Simulation summary

[PET-OMAD-S (machine-learned potential)] Al₄Ba in I4/mmm: lowest zone-centre optic mode frequency (negative when imaginary) = 70.82 cm⁻¹
[r²SCAN] Mn2Co3Ga in P-3m1: average DOS within approximately ±0.4 eV of the Fermi level = 0.683 states/eV per atom, spin polarization near the Fermi level = 42.23 %, maximum site-projected spin moment = 2.875 μB